Calculated properties

HSE06 hybrid DFT gives carbon substituting for oxygen together with added hydrogen near the amorphous SiO$_2$/amorphous InGaZnO$_4$ interface (2.5 angstroms inside the InGaZnO$_4$ (amorphous) from interface 2) (remark: one site in one model; one charge is only metastable; the glass itself may hold the carrier; the passivant doesn't stay bonded at the defect; includes a wider rearrangement of the stack; an unsure charge correction; this method missed its lab check) a (+7/+6) charge transition level above the VBM of amorphous InGaZnO$_4$ of 2.75 eV.
r2SCAN meta-GGA predicts that an H atom (neighbours In at 1.86 Å (which has 5 O), Zn at 2.14 Å (4 O); nearest O at 2.62 and 2.85 Å) at an O vacancy holding one H (charge +1; as H on metal; the missing O was bonded to 2 In and 2 Zn; nearest metals Zn at 2.2 Å, Zn at 2.3 Å, In at 2.3 Å, In at 2.6 Å and In at 3.0 Å) in amorphous oxide of In and Zn in the atomic ratio 2:1 (remark: such values missed their lab check, which had only other elements; a learned potential made the glass) has a C_Q(²H) of 0.040 MHz and a η (EFG) of 0.06.